Computed values

[r2SCAN] La2Ni4GaAl (space group P-3m1): volume = 18 Å³ per atom
[r2SCAN] Sr2CuAu4Al3 (space group P-4m2): elastic constant (C11) = 115 GPa, elastic constant (C12) = 51.3 GPa, elastic constant (C13) = 76.8 GPa, elastic constant (C33) = 98.7 GPa, elastic constant (C44) = 23.8 GPa, elastic constant (C66) = 14.7 GPa